GdLuTi4Ir4 [P4/mmm], 1 + 1 superlattice; DFT (r2SCAN); volume 19 A^3/atom
Ti2GaO [P6_3/mmc]; DFT (PBEsol); ΔE_f -1.6 eV atom⁻¹
BaLaLuO2 [P4/mmm], 1 + 1 superlattice; SOGGA; DOS within ~0.4 eV of E_F 0.761 states/eV per atom
Mn3Co [Pmmn]; hybrid DFT (HSE06); volume 10 A^3/atom